First-principles data

r2SCAN+U run on Ba₄Sn₃MoO₁₂ [I4/mmm] finished: electron effective mass in the ab plane = 8.1 m₀, electron effective mass along the c axis = 23 m₀
r2SCAN meta-GGA run on Pd₄Sb [I4/m] finished: mean interband ε″ (800–2500 nm) = 31
r2SCAN meta-GGA run on Ra₆NpO₈ [Fm3̄m] finished: N(EF) with SOC = 0.11 per eV per atom
r2SCAN meta-GGA run on AgZn₇Al₁₂ [R3̄] finished: mean net atomic charge of Ag from Bader analysis = -0.48 e, mean net atomic charge of Zn from Bader analysis = -0.56 e, mean net atomic charge of Al from Bader analysis = 0.37 e
r2SCAN+SOC run on Cs5AsSe4Cl2 [Amm2] finished: valence-band split-off energy = 0.19 eV, hole-band spin splitting = 3 meV, magnitude of the conduction-band spin splitting = 1 meV, k-linear conduction-band spin-splitting coefficient = 0.06 eV Å
r2SCAN meta-GGA run on Rb₂PtO₂ [I4/mmm] finished: AFM ordering temperature (TN) = 2.4 K, magnetic ordering temperature in the mean-field approximation = 9.2 K, paramagnetic Curie–Weiss temperature = -22 K, magnon bandwidth W = 2.8 meV, highest magnon speed = 1.2 km s⁻¹
r2SCAN meta-GGA run on D019 Mn₃Ga [P6₃/mmc] (remark: metallic, and in good metals electrons carry most of the heat) finished: bulk/shear modulus ratio = 1.39, longitudinal speed of sound = 5.00 km s⁻¹, transverse wave speed cT = 3.03 km s⁻¹, average sound velocity = 3.35 km s⁻¹, θ_Debye = 409 K, κph,min = 1.0 W/(m K)
HSE06 hybrid DFT run on Ba₂MnTaO₆ [I4/mmm] finished: computed lowest direct bandgap = 2.90 eV, computed band gap in the presence of spin-orbit coupling = 2.54 eV
r2SCAN meta-GGA run on CuMgSbSe3 [P21/m] finished: V/N = 23 Å^3/atom
r2SCAN+rVV10 run on Cs₂NpBr₆ [Fm3̄m] finished: shear elastic modulus = 7.6 GPa, elastic modulus = 19.5 GPa, Poisson's ratio (μ) = 0.28, ρ = 4.94 g/cm³, bulk modulus under hydrostatic loading = 15.0 GPa, universal anisotropic index = 0.44
r2SCAN meta-GGA run on Cs₆U₅O₁₂(AsO₄)₄ [P1̄] finished: energy above the convex hull = 0.0 meV per atom, cohesive energy per atom = 5.39 eV atom⁻¹, ρ = 5.56 g/cm³, formation enthalpy with spin-orbit coupling = -2.555 eV atom⁻¹
r2SCAN meta-GGA run on TiZn13 [C2/m] finished: mean atoms-in-molecules (AIM) basin volume for Ti = 10.4 Å³, mean atoms-in-molecules (AIM) basin volume for Zn = 15.4 Å³
r2SCAN+rVV10 shifted to the HSE06 gap run on GeAt2 [P-3m1] finished: long-wavelength refractive index = 3.15, ion-clamped dielectric constant = 9.92, refractive index at 589 nm = 3.88, long-wavelength birefringence = 0.139, birefringence Δn at 589 nm = 0.342, E_onset (direct absorption, α = 1/μm) = 2.05 eV
r2SCAN+rVV10 shifted to the HSE06 gap run on NaSn2Cl5 [Pnnm] finished: refractive index along the a axis at 589 nm = 2.08, refractive index for 589 nm light polarised parallel to the b-axis = 2.14, n (E ∥ c, λ = 589 nm) = 2.18
r2SCAN meta-GGA run on Sc₄NiBi₂ [I4/mcm] finished: g(EF) = 0.18 per eV per atom
r2SCAN meta-GGA run on Rh₈SnGe₂ [Immm] finished: bulk resistivity times mean free path along the axis where the product is largest = 13.2 ×10⁻¹⁶ Ω m²